- MoCoAl10 (space group R-3), zinc dopant on an aluminum site (ZnAl) (next to 9 Al and 3 Co), 2.5% Zn doping: rSCAN density of states within about 0.4 eV of the Fermi level 0.419 states/eV per atom
- rutile germanium dioxide(1 0 0) slab (space group P4_2/mnm), 6.6 Å thick layer: revPBE+D3(BJ) electron affinity 5.96 eV
- Bi2SeS2 (space group Pm), 2D sheet, 2 monolayers: PBE+D3(BJ) mean distance to the nearest neighbour 2.794 Å, height between the outermost atoms 16.28 Å, mean spacing of the layers 9.341 Å
- Ga3AlO6 (space group Cm), neutral aluminum-on-gallium antisite (AlGa) (site 3 of 3), supercell size: 30 atoms, reference: pure elements: MS2 (remark: doubtful: it includes the strain energy of another functional's geometry) defect formation energy -2.81 eV
- Mg4CdO5 (space group Immm): HSE06@PBE calculated band gap 3.85 eV
- Mg2SnO4 (space group Pbam), (010) surface, 4.9 Å film: PBE0@PBE ionization energy 7.97 eV
- ScInGa2O6 (space group R3): PBE volume 11.3 Å³/atom
- InBP2(11-20) slab (space group R3m), 5.4 Å thick layer: PBEsol mean distance to the nearest neighbour 2.071 Å, distance between the film's outermost nuclei 4.339 Å, shortest distance between two atoms 1.903 Å
- In5PAsSb3 (space group R3m): PBEsol lattice constant a 4.460 Å, lattice constant c 54.73 Å, density 5.522 g/cm³, mean distance to the nearest neighbour 2.684 Å, shortest distance between two atoms 2.551 Å
- In3GaSb4 (space group P-43m): revPBE (remark: doubtful: it includes the strain energy of another functional's geometry) energy of mixing from InSb and GaSb in the F-43m structure 9.86 meV/atom
- AgCuIn4(1 0 0) slab (space group I422), 13.5 Å thick layer: revPBE (remark: doubtful: it includes the strain energy of another functional's geometry) surface energy 0.48 J/m2
- Ga6TeS5, 2D sheet: HSE06@PBE (remark: doubtful) electron affinity 3.73 eV
- GaInO3(0001) slab (space group R-3), 18.8 Å thick layer: PBEsol electron affinity 4.54 eV
- Cd2NF (space group R-3m), neutral Cd vacancy, 28-atom cell, from the pure elements: PET-MAD-S 1.6 (machine-learned potential) defect formation energy 1.45 eV
- Si3C2 (space group R-3m), nitrogen dopant on a carbon site (NC) (site 2 of 2), 1 of 16 replaced: PBE lattice constant a 3.154 Å, lattice constant c 41.22 Å, mean distance from the doped site to its 4 nearest neighbours 1.952 Å, change in volume per atom -0.675 %
- Cd3Hg3Se5Te (space group P3m1), neutral Se vacancy (site 5 of 5), 36-atom cell: PBEsol mean outward shift of the defect site's first shell of neighbours -0.042 Å, largest shift of a host atom 1.461 Å
- Sn3Si5 (space group I-42m): LAK density of states within about 0.4 eV of the Fermi level 0.381 states/eV per atom
- Ba2LaSbO6 (space group R-3), nitrogen dopant on an oxygen site (NO), 1 of 24 replaced: B3LYP (remark: doubtful) calculated widest gap near the Fermi level 2.687 eV
- orthorhombic tin selenide (space group Pnma), 2D sheet, 1L nanosheet: rev-vdW-DF2 (remark: doubtful) mean electron mass 0.12 m_e
- Sn2Si3Ge5 (space group Cm), neutral Si vacancy (site 2 of 3), 30-atom cell, from the pure elements: SevenNet-l3i5 (machine-learned potential) defect formation energy 0.56 eV
- YScN2(1 0 0) slab (space group P4/nmm), 10.1 Å thick layer: PET-MAD-S 1.6+D3(BJ) (machine-learned potential) surface energy 2.69 J/m2
- Sn5SSe4(11-20) slab (space group R-3m), 8.4 Å thick layer: PBE (remark: doubtful: it includes the strain energy of another functional's geometry) surface energy 0.16 J/m2
- CuAu-ordered Ga2SbAs (space group P-4m2), Al substituting for Ga, 1 in 16: MACE-MPA-0 (machine-learned potential) substitution energy -0.15 eV
- Mo4S3Se5 (space group P3m1), neutral sulfur self-interstitial (S_{i}), supercell size: 36 atoms, reference: pure elements: rev-vdW-DF2 defect formation energy 1.22 eV